Calculated properties

With DFT-r2SCAN, we obtain for a neutral Ni-site vacancy (V_{Ni}) in LaNiGa (P63/mmc, No. 194) (24-atom cell) an electronic density of states near the Fermi level (within about 0.4 eV) of 0.977 states/eV per atom.
Calculations on NbCo2 (Cmcm, No. 63) with DFT-r2SCAN yield a net magnetic moment μ of 1.27 μ_B/atom.